DFT results

## tetragonal MgOsO4 (I41md)
r²SCAN results
calculated energy gap: 0.00 eV

## rhombohedral KBF4 (R3m)
r²SCAN results
calculated energy gap: 8.97 eV

## tetragonal Cs2AgNiF6 (P4/mmm)
HSE results
calculated energy gap: 1.01 eV

## tetragonal Tl2HgSnS4 (I-42m)
HSE results
calculated energy gap: 1.50 eV

## tetragonal Ag2BeF4 (P-42m)
r²SCAN results
calculated energy gap: 1.86 eV

## cubic MgTiIrAl (F-43m)
r²SCAN results
calculated energy gap: 1.11 eV

## rhombohedral KNiCl3 (R-3c)
r2SCAN+U+rVV10 results
calculated energy gap: 2.68 eV

## Zr2Ta3Si4 (P21/c)
r²SCAN results
calculated energy gap: 0.00 eV

## monoclinic Cs3LaBr6 (C2/c)
HSE results
calculated energy gap: 5.37 eV

## triclinic Fe4Mo7N12 (P1)
r²SCAN results
calculated energy gap: 0.00 eV

## tetragonal Cs2InSnBr6 (P4/mmm)
HSE results
calculated energy gap: 0.00 eV

## monoclinic Tl4SnSBr4 (Pm)
HSE results
calculated energy gap: 1.70 eV

## LiLa2RuO6 (P42/n)
r²SCAN results
calculated energy gap: 1.25 eV

## tetragonal NdYSnS (I41md)
r2SCAN+rVV10 results
remark: 4f levels left out
calculated energy gap: 0.00 eV

## monoclinic Cd3AsI3 (Cm)
HSE results
calculated energy gap: 1.71 eV

## tetragonal BaMgPb (P4/nmm)
HSE results
calculated energy gap: 0.00 eV

## KTlI2 (R-3m)
r²SCAN results
calculated energy gap: 3.46 eV

## orthorhombic TlSnI3 (Imma)
HSE results
calculated energy gap: 1.20 eV

## trigonal Na2PtBr6 (P-31m)
HSE results
calculated energy gap: 2.14 eV

## rhombohedral ScAlO3 (R3c)
HSE results
calculated energy gap: 6.65 eV

## tetragonal Sr2PCl (I41/amd)
HSE results
calculated energy gap: 1.90 eV

## Nb2Co2GaSb (P-4m2)
r²SCAN results
calculated energy gap: 0.57 eV

## monoclinic LiLa2SbN4 (P21/m)
r2SCAN+rVV10 results
calculated energy gap: 1.40 eV

## BeRe2O8 (P-3m1)
HSE results
calculated energy gap: 5.17 eV